Computed values

## Mg₉Ni₇Sn₈ [No. 216]
DFT-r2SCAN results
total magnetic moment per atom: 0.00 μB/atom